We ran r²SCAN+rVV10 on a single C atom adsorbed on clean InP(110) (remark: not checked against measurements; a lower site may have been missed; one such structure, met by chance) and found that its E_ads (free-atom reference) after it has entered or rearranged the surface is -4.637 eV.
We ran r²SCAN+rVV10 on a single Hf adatom at a close-packed step of Pt(100) (remark: this method missed its lab check on metal adatoms; the program warned about an electronic state; one such structure, met by chance) and found that its E_ads (free-atom reference) after it has entered or rearranged the surface is -10.621 eV.
We ran GGA-PBEsol on a single Co adatom on Cl-covered Rh(111) (θ_Cl = 0.25 ML) (remark: the same calculation in r2SCAN+rVV10 missed its lab check on metal adatoms; the added element's arrangement is assumed; one such structure, met by chance) and found that its E_ads (free-atom reference) after it has entered or rearranged the surface is -4.564 eV.